DFT results

RPBE run on Mn in place of Cu at the Σ = 5 (310) symmetric tilt grain boundary (tilt axis [001]) in θ-CuAl₂, solute concentration at the boundary of 1 atom/0.91 nm² (remark: not checked against measurements) finished: E_seg,min (from a substitutional site in bulk CuAl₂, negative if bound) = 0.02 eV